Simulation summary

Task: estimate the r²SCAN shifted to the HSE06 gap result for Ba(H2PO4)2 (space group Pccn).
Answer: onset of direct absorption at 1 per μm 8.36 eV, calculated onset above band gap 0.79 eV, onset of direct absorption at 10 per μm 9.13 eV, direct absorption at 589 nm 0.00 per μm and efficiency of an ideal solar cell 0.5 μm thick by direct absorption 0.0 %

Q: What does DFT-r2SCAN give for intermetallic TaMnRuPt (space group Pmmm, No. 47)?
A: The resistivity times mean free path along worst axis is 101 ×10⁻¹⁶ Ω m².

Task: estimate the DFT-r2SCAN result for Sc4PdCu2Ag (space group R-3m).
Answer: mean Bader basin volume (Sc) 11.5 Å³, mean Bader basin volume (Pd) 27.3 Å³, mean Bader basin volume (Cu) 22.0 Å³ and mean Bader basin volume (Ag) 26.2 Å³

Task: estimate the DFT-r2SCAN result for Cs₂CmNb₂O₇ (space group Cmcm, No. 63).
Answer: formation energy with spin-orbit coupling -2.804 eV/atom and states at Fermi level with spin-orbit coupling 0.08 per eV per atom

Q: What does DFT-r2SCAN give for SnGe₄O₉ (space group C2, No. 5) (remark: elastically unstable)?
A: The elastic constant (C11) is 158 GPa, the elastic constant (C12) is 55.2 GPa, the elastic constant (C13) is 86.0 GPa, the elastic constant (C22) is 137 GPa, the elastic constant (C23) is 73.6 GPa and the elastic constant (C33) is 237 GPa.

Task: estimate the r²SCAN+rVV10 result for Cs2(N3)Cl (space group P4/mbm).
Answer: energy above hull 1 meV/atom, cohesive energy 3.82 eV/atom and density 3.77 g/cm³

Task: estimate the DFT-r2SCAN result for lanthanum silver iridium oxide (La₂AgIrO₆) (space group R-3, No. 148).
Answer: mean Bader basin volume (Ag) 16.0 Å³, mean Bader basin volume (La) 18.6 Å³, mean Bader basin volume (Ir) 11.1 Å³ and mean Bader basin volume (O) 12.3 Å³

Q: What does r²SCAN+rVV10 give for holmium telluride (Ho₂Te₅) (space group Cmcm, No. 63)?
A: The bulk modulus is 52 GPa.